AcAsS (P21/m, #11)
functional: r2SCAN+rVV10
density: 7.11 g/cm³
energy above competing phases: 17 meV/atom
cohesive energy: 5.23 eV/atom
states at Fermi level: 0.01 per eV per atom

FeIr4Ga3 (R3, #146)
functional: r²SCAN
density: 15.12 g/cm³
energy above competing phases: 87 meV/atom
cohesive energy: 5.52 eV/atom
states at Fermi level: 0.51 per eV per atom

W4As (P4/nmm, #129)
functional: r²SCAN
density: 15.91 g/cm³
energy above competing phases: 94 meV/atom
cohesive energy: 6.89 eV/atom
states at Fermi level: 0.45 per eV per atom

CaF2-type UN2
functional: r²SCAN
density: 12.12 g/cm³
cohesive energy: 6.57 eV/atom
observed: density = 11.799 g/cm³ (X-ray density)

KZnH3 (P212121, #19)
functional: r²SCAN
density: 2.25 g/cm³
energy above competing phases: -5 meV/atom
cohesive energy: 2.10 eV/atom

Ti2W11Al (Cmmm, #65), no spin
functional: r²SCAN
density: 16.14 g/cm³
cohesive energy: 7.21 eV/atom
states at Fermi level: 0.644 per eV per atom

corundum-type Lu2S3
functional: r2SCAN+rVV10
density: 6.33 g/cm³
cohesive energy: 6.00 eV/atom
observed: density = 6.26 g/cm³ (corundum)

Rb4Ir4Pt4Ge3SiAs4 (P4mm)
functional: r²SCAN
density: 8.70 g/cm³
energy above competing phases: 55 meV/atom
cohesive energy: 4.61 eV/atom
states at Fermi level: 0.40 per eV per atom

Ni5Tl2Ga (I4/mmm, #139)
functional: r²SCAN
density: 10.17 g/cm³
cohesive energy: 3.73 eV/atom
states at Fermi level: 0.553 per eV per atom

Ca7Y8Mn8GeNb8O48 (P1)
functional: r²SCAN
density: 5.15 g/cm³
energy above competing phases: 31 meV/atom
cohesive energy: 6.36 eV/atom

Mn4Al3Sn (P4/nmm, #129)
functional: r²SCAN
density: 5.45 g/cm³
energy above competing phases: 166 meV/atom
cohesive energy: 3.46 eV/atom
states at Fermi level: 0.65 per eV per atom

Mo3As5Te2 (I4/mmm, #139)
functional: r2SCAN+rVV10
density: 8.12 g/cm³
energy above competing phases: 32 meV/atom
cohesive energy: 4.06 eV/atom

Na2CaPd2 (I4/mmm, #139)
functional: r²SCAN
density: 4.29 g/cm³
energy above competing phases: 156 meV/atom
cohesive energy: 2.76 eV/atom
states at Fermi level: 0.35 per eV per atom

Hf3TaSn2B6 (P3m1, #156)
functional: r²SCAN
density: 10.94 g/cm³
energy above competing phases: 106 meV/atom
cohesive energy: 6.64 eV/atom
states at Fermi level: 0.20 per eV per atom

Mg3HgO2F4 (C2/m)
functional: r²SCAN
density: 4.36 g/cm³
energy above competing phases: 28 meV/atom
cohesive energy: 4.43 eV/atom

ZrPdP2 (P4/nmm)
functional: r²SCAN
density: 6.74 g/cm³
energy above competing phases: 135 meV/atom
cohesive energy: 5.04 eV/atom
states at Fermi level: 0.61 per eV per atom

Y6ThIr6 (I4mm, #107)
functional: r²SCAN
density: 11.33 g/cm³
energy above competing phases: 97 meV/atom
cohesive energy: 6.45 eV/atom
states at Fermi level: 0.45 per eV per atom

PaO(OH)3·2H2O (Cm, #8), no spin
functional: r2SCAN+rVV10
density: 4.74 g/cm³
cohesive energy: 4.57 eV/atom

VMn8Si2B9 (Cmcm, #63)
functional: r²SCAN
density: 6.18 g/cm³

MgTh2O4Se (P4/mmm, #123)
functional: r²SCAN
density: 7.80 g/cm³
energy above competing phases: 295 meV/atom
cohesive energy: 6.67 eV/atom

La2(CN2)3 (R-3c)
functional: r²SCAN
density: 3.10 g/cm³
cohesive energy: 6.28 eV/atom

Li17Al17As4Se8S20 (P-42m, #111)
functional: r²SCAN
density: 2.62 g/cm³
energy above competing phases: 37 meV/atom
cohesive energy: 4.00 eV/atom

CaHgSn2P2 (P-3m1, #164)
functional: r²SCAN
density: 5.80 g/cm³
energy above competing phases: 34 meV/atom
cohesive energy: 3.10 eV/atom
states at Fermi level: 0.24 per eV per atom

Sc4Pt3Sn (P4/mmm, #123)
functional: r²SCAN
density: 9.73 g/cm³
energy above competing phases: 87 meV/atom
cohesive energy: 5.65 eV/atom
states at Fermi level: 0.52 per eV per atom